MACE-MPA-0 (machine-learned potential) predicts that Hf4SnGeSi2O16 (P-4m2, No. 115) has a formation energy from the elements of -3.0 eV atom⁻¹. PBE+D3(BJ) gives BiSbBr6 (R3, No. 146) a formation energy from the elements of -0.9 eV atom⁻¹. PBE gives CuScW2O8 (C2/c, No. 15) (remark: doubtful: it includes the strain energy of another functional's geometry) a formation energy from the elements of -2.2 eV atom⁻¹. PET-MAD-S 1.6 (machine-learned potential) predicts that ordered Sc0.25Al0.75N (Pm-3m, No. 221) has a formation energy from the elements of -1.5 eV atom⁻¹. PBE gives ordered NbAs0.75P0.25 (C2, No. 5) a formation energy from the elements of -0.8 eV atom⁻¹. SCAN gives 1T-TiSe2 (P-3m1, No. 164) (remark: doubtful: it includes the strain energy of another functional's geometry) a formation energy from the elements of -1.3 eV atom⁻¹. MACE-MPA-0 (machine-learned potential) predicts that Cs2Ga2Br3Cl3 (Fmm2, No. 42) (remark: doubtful: it relaxed to a cell whose proportions differ from the given one's by over 8%) has a formation energy from the elements of -1.4 eV atom⁻¹. PBE predicts that Ge5C3 (P-43m, No. 215) has a formation energy from the elements of 0.6 eV atom⁻¹. r2SCAN+SOC predicts that SrPtZnGa (R3m, No. 160) (remark: doubtful: it includes the strain energy of another functional's geometry) has a formation energy from the elements of -0.7 eV atom⁻¹. PET-OMat-S (machine-learned potential) predicts that ordered TiSi0.5Ge1.5 (C2, No. 5) has a formation energy from the elements of -0.4 eV atom⁻¹. r2SCAN+D3(BJ) predicts that B4N2AsP (P1, No. 1) has a formation energy from the elements of -0.3 eV atom⁻¹. r2SCAN predicts that SrSnS2 (P21/c, No. 14) has a formation energy from the elements of -1.5 eV atom⁻¹. PBE predicts that HfMo2TiO8 (Pmmm, No. 47) has a formation energy from the elements of -2.4 eV atom⁻¹. PBEsol predicts that LiBiO3 (R-3c, No. 167) has a formation energy from the elements of -1.3 eV atom⁻¹. PET-OMat-S+D3(BJ) (machine-learned potential) gives Nb2AsP (Pc) a formation energy from the elements of -0.9 eV atom⁻¹. PBE gives a sheet of BiSbS3 a formation energy from the elements of -0.3 eV atom⁻¹. PET-MAD-S 1.6 (machine-learned potential) predicts that a two-dimensional crystal of MgCdI3Cl has a formation energy from the elements of -1.3 eV atom⁻¹. PBEsol predicts that PtCu5 (P-3m1, No. 164) has a formation energy from the elements of 0.0 eV atom⁻¹. r2SCAN+D3(BJ) gives a two-dimensional crystal of h-GaTe (1 layer) a formation energy from the elements of -0.4 eV atom⁻¹. PBEsol gives wolframite-type ScTaO4 (P2/c, No. 13) (remark: doubtful: it includes the strain energy of another functional's geometry) a formation energy from the elements of -3.3 eV atom⁻¹. PBE predicts that zinc blende SnC (F-43m, No. 216) has a formation energy from the elements of 0.7 eV atom⁻¹. PET-OMat-S (machine-learned potential) gives AlB4N5 (R3m, No. 160) a formation energy from the elements of -1.1 eV atom⁻¹. SCAN predicts that ZrTaO4 (I41md, No. 109) (remark: doubtful: it includes the strain energy of another functional's geometry) has a formation energy from the elements of -3.2 eV atom⁻¹. LDA gives a two-dimensional crystal of ZrMoSe2Te2 (Pm, No. 6) (1 layer) (remark: doubtful: it includes the strain energy of another functional's geometry) a formation energy from the elements of -0.6 eV atom⁻¹. MACE-MPA-0 (machine-learned potential) gives eta-Ta2N3 a formation energy from the elements of -1.1 eV atom⁻¹. PET-OMAD-S (machine-learned potential) predicts that TiTa2NbC4 (R3m, No. 160) has a formation energy from the elements of -0.8 eV atom⁻¹. LDA gives ordered Sr0.75Ca0.25 (P63/mmc, No. 194) a formation energy from the elements of 0.0 eV atom⁻¹. PET-MAD-S 1.6 (machine-learned potential) predicts that Ga6AsN5 (P31m, No. 157) has a formation energy from the elements of -0.5 eV atom⁻¹. PBE gives MgTiB4 (Immm, No. 71) a formation energy from the elements of -0.5 eV atom⁻¹. PET-OMAD-S (machine-learned potential) predicts that SnPbSi2S6 (R3, No. 146) has a formation energy from the elements of -0.4 eV atom⁻¹. PBEsol gives a two-dimensional crystal of BaSrBi4O8 (remark: doubtful: it includes the strain energy of another functional's geometry) a formation energy from the elements of -1.7 eV atom⁻¹. PET-OMat-S (machine-learned potential) predicts that Ge3Si (P3m1) has a formation energy from the elements of 0.0 eV atom⁻¹.